ZrO2 [P42/nmc], Sr on Zr's site | HSE | d_min(Sr–O), q = 0: 2.35 Å | Δr(Sr) from the lattice site, q = 0: 0.08 Å | d_min(Sr–O), q = -2: 2.36 Å | Δr(Sr) from the lattice site, q = -2: 0.00 Å